Simulation summary

Formula & Case & Theory & Remark & Result \\
\hline
Ga$_{2}$O$_{3}$ in the amorphous phase & O atom (neighbours Ga at 1.86 Å (which has 5 O), Ga at 1.87 Å (4 O), Ga at 1.90 Å (4 O); 2.38 Å from the defect) at an O vacancy holding one H (charge +1; as H on metal; the missing O was bonded to 4 Ga; nearest metals Ga at 1.8 Å, Ga at 2.1 Å, Ga at 2.2 Å, Ga at 2.3 Å and Ga at 3.4 Å) & HSE06 on r2SCAN geometries & such values missed their lab check; a learned potential made the glass & C_Q (e²qQ/h) of ¹⁷O 7.54 MHz; asymmetry η$_{Q}$ of the quadrupole coupling tensor 0.12 \\
amorphous In-Ga-Zn-O (In:Ga:Zn = 2:1:2) & O atom (bonded to 3 In; 3.99 Å from the defect) at an O vacancy holding one H (charge +1; as H on metal; the missing O was bonded to 3 In and 1 Ga; nearest metals Ga at 1.9 Å, In at 2.2 Å, In at 2.4 Å, In at 2.5 Å and Ga at 3.4 Å) & LAK on r2SCAN geometries & such values missed their lab check; a learned potential made the glass & C_Q (e²qQ/h) of ¹⁷O 5.98 MHz \\